First-principles data

We ran PBE+U on Cs2Ru2Fe2O7 [P-1] and found that its largest local spin magnetic moment μ_spin is 4.040 μB.

When TiTa2NbC4 [#12] is calculated with LDA (VWN), the DOS within ~0.2 eV of EF is 0.333 states/eV per atom.

We ran r²SCAN on HfNbCr2Mo4 [#123] (uniaxial strain ∥ [001]: +1%) and found that its elastic strain energy is 1.337 meV atom⁻¹ and its uniaxial normal stress (compression negative) is 2.929 GPa.

When InAlO3 [#194] is calculated with GW (G₀W₀@PBE), the calculated minimum direct band gap is 4.117 eV.

We ran PBE+D3(BJ) on beta-Ge3N4 [#176] and found that its E_f is -0.03 eV atom⁻¹. In experiments on Ge3N4 (phase not stated), the formation enthalpy is -65.3 kJ/mol (298 K).

When In2Si2O7 [#12] (at a pressure of 5 GPa) is calculated with GGA-PBE, the effective mass of electrons is 0.36 mₑ.

When IrRhCo2 [#8] (uniaxial strain ∥ [010]: -2%) is calculated with optB88-vdW, the DOS within ~0.2 eV of EF is 1.464 states/eV per atom, the ⟨vF⟩ is 3.127 10⁵ m/s, the near-EF spin polarization is -0.28 % and the largest local spin magnetic moment μ_spin is 0.977 μB.

We ran GFN1-xTB (tight binding) on 21R-SiC (-0.8% equibiaxial strain in (10-10)) and found that its effective mass of electrons is 0.57 mₑ. Measurements on unstrained SiC (α, wurtzite, P63mc) find an electron mass of 0.6 m_e.

We ran DFT-LDA on GeAs2S2Te2 [Imm2] (at 3 GPa) and found that its volume is 22.3 Å3/atom.

When B2 CoAl [#221] (-0.5% equibiaxial strain in (110)) is calculated with GGA-PBE, the mass density is 6.195 g/cc, the mean NN distance is 2.458 Å, the shortest Al–X distance (X in the first shell) is 2.458 Å, the longest Al–X distance (X = first-shell neighbor) is 2.470 Å and the out-of-plane strain ε⊥ for the (110) orientation is 0.269 %. As measured, unstrained CoAl (Pm-3m) has a density of 6.04 g/cm³.

When SrMgVO4 [#107] is calculated with GGA-PBE, the volume is 12.2 Å3/atom.

We ran r²SCAN on RuNi3SiGe3 [#6] and found that its E_f is -0.33 eV atom⁻¹.